Simulation summary

## wurtzite GaN alloyed with Mg and Si at 8.33% and 8.33% of the cation sites, respectively, (0001) film at +2% biaxial strain, one quasi-random Ga40Mg4Si4N48 cell
r2SCAN+rVV10 results
mean Born effective charge of N, ⊥ c: -2.64 e
mean transverse (Born) effective charge Z*$_{T}$ of N for displacement and polarization along c: -2.75 e